Q: What does scalar-relativistic PBE0 give for an isolated neutral Rb–Re atom pair (ΔE = E_pair − ΣE_atom, lowest electronic state identified) (remark: not checked against measurements; lacks spin-orbit coupling, which matters here)?
A: The interaction energy ΔE_int at 3 Å is -0.187 eV.

Task: estimate the scalar-relativistic r2SCAN result for an isolated pair of neutral B and K atoms (lowest electronic state found, relative to the separate atoms) (remark: not checked against measurements).
Answer: interaction energy ΔE_int at 0.07 Å 12160.1 eV, interaction energy ΔE_int at 0.1 Å 7204.4 eV, interaction energy ΔE_int at 0.125 Å 5078.9 eV, interaction energy ΔE_int at 0.15 Å 3771.9 eV, interaction energy ΔE_int at 0.2 Å 2288.3 eV and interaction energy ΔE_int at 0.25 Å 1480.5 eV

Q: What does scalar-relativistic ωB97M-V give for an isolated neutral Ga–Pb atom pair (ΔE = E_pair − ΣE_atom, lowest electronic state identified) (remark: not checked against measurements)?
A: The interaction energy ΔE_int at 0.35 Å is 8812.9 eV, the interaction energy ΔE_int at 0.4 Å is 6073.1 eV, the interaction energy ΔE_int at 0.45 Å is 4299.2 eV, the interaction energy ΔE_int at 0.5 Å is 3075.8 eV, the interaction energy ΔE_int at 0.6 Å is 1624.9 eV and the interaction energy ΔE_int at 0.7 Å is 922.7 eV.

Task: estimate the scalar-relativistic PBE0 result for an isolated neutral K–V atom pair (ΔE = E_pair − ΣE_atom, lowest electronic state identified) (remark: not checked against measurements).
Answer: interaction energy ΔE_int at 1.1 Å 52.49 eV, interaction energy ΔE_int at 1.2 Å 35.46 eV, interaction energy ΔE_int at 1.3 Å 24.02 eV, interaction energy ΔE_int at 1.4 Å 16.19 eV, interaction energy ΔE_int at 1.5 Å 10.86 eV and interaction energy ΔE_int at 1.6 Å 7.283 eV

Q: What does scalar-relativistic r2SCAN give for an isolated neutral Na–Co atom pair (ΔE = E_pair − ΣE_atom, lowest electronic state identified) (remark: not checked against measurements)?
A: The interaction energy ΔE_int at 0.15 Å is 10116.4 eV, the interaction energy ΔE_int at 0.2 Å is 5753.6 eV, the interaction energy ΔE_int at 0.25 Å is 3626.5 eV, the interaction energy ΔE_int at 0.3 Å is 2449.9 eV, the interaction energy ΔE_int at 0.35 Å is 1649.4 eV and the interaction energy ΔE_int at 0.4 Å is 1133.0 eV.

Q: What does scalar-relativistic MP2 give for an isolated neutral Mn–Rb atom pair (ΔE = E_pair − ΣE_atom, lowest electronic state identified) (remark: not checked against measurements)?
A: The interaction energy ΔE_int at 0.35 Å is 4272.3 eV, the interaction energy ΔE_int at 0.4 Å is 2923.5 eV, the interaction energy ΔE_int at 0.45 Å is 2079.9 eV, the interaction energy ΔE_int at 0.5 Å is 1528.5 eV, the interaction energy ΔE_int at 0.6 Å is 867.0 eV and the interaction energy ΔE_int at 0.7 Å is 513.9 eV.

Q: What does scalar-relativistic PBE0 give for the P + P system (two neutral atoms in free space) (ΔE = E_pair − ΣE_atom, lowest electronic state identified) (remark: not checked against measurements)?
A: The interaction energy ΔE_int at 0.4 Å is 1107.5 eV, the interaction energy ΔE_int at 0.45 Å is 811.4 eV, the interaction energy ΔE_int at 0.5 Å is 598.0 eV, the interaction energy ΔE_int at 0.6 Å is 343.0 eV, the interaction energy ΔE_int at 0.7 Å is 210.9 eV and the interaction energy ΔE_int at 0.8 Å is 136.8 eV.

Q: What does scalar-relativistic LDA give for an isolated pair of neutral Pt and Au atoms (lowest electronic state found, relative to the separate atoms) (remark: not checked against measurements)?
A: The interaction energy ΔE_int at 0.45 Å is 8043.5 eV, the interaction energy ΔE_int at 0.5 Å is 5573.9 eV, the interaction energy ΔE_int at 0.6 Å is 2877.7 eV, the interaction energy ΔE_int at 0.7 Å is 1601.2 eV, the interaction energy ΔE_int at 0.8 Å is 928.3 eV and the interaction energy ΔE_int at 0.9 Å is 554.9 eV.

Q: What does scalar-relativistic CCSD(T) give for an isolated pair of neutral S and Pb atoms (lowest electronic state found, relative to the separate atoms) (remark: not checked against measurements)?
A: The interaction energy ΔE_int at 0.4 Å is 3641.5 eV, the interaction energy ΔE_int at 0.45 Å is 2596.2 eV, the interaction energy ΔE_int at 0.5 Å is 1895.9 eV, the interaction energy ΔE_int at 0.6 Å is 1080.4 eV, the interaction energy ΔE_int at 0.7 Å is 647.0 eV and the interaction energy ΔE_int at 0.8 Å is 392.6 eV.

Q: What does scalar-relativistic MP2 give for an isolated neutral Si–Nb atom pair (ΔE = E_pair − ΣE_atom, lowest electronic state identified) (remark: not checked against measurements)?
A: The interaction energy ΔE_int at 2 Å is -2.807 eV.

Task: estimate the scalar-relativistic ωB97M-V result for an isolated neutral Si–Sc atom pair (ΔE = E_pair − ΣE_atom, lowest electronic state identified) (remark: not checked against measurements).
Answer: interaction energy ΔE_int at 1 Å 75.58 eV, interaction energy ΔE_int at 1.1 Å 47.75 eV, interaction energy ΔE_int at 1.2 Å 30.06 eV, interaction energy ΔE_int at 1.3 Å 19.07 eV, interaction energy ΔE_int at 1.4 Å 12.15 eV and interaction energy ΔE_int at 1.5 Å 7.675 eV

Q: What does scalar-relativistic MP2 give for an isolated neutral S–Zn atom pair (ΔE = E_pair − ΣE_atom, lowest electronic state identified) (remark: not checked against measurements)?
A: The interaction energy ΔE_int at 1.1 Å is 40.10 eV, the interaction energy ΔE_int at 1.2 Å is 25.23 eV, the interaction energy ΔE_int at 1.3 Å is 15.33 eV, the interaction energy ΔE_int at 1.4 Å is 8.737 eV, the interaction energy ΔE_int at 1.5 Å is 4.420 eV and the interaction energy ΔE_int at 1.6 Å is 1.673 eV.